First-principles data

r²SCAN+D3(BJ)-ATM predicts that monoclinic Na2H2Cl3F in Pm has a static dielectric constant of 7.0.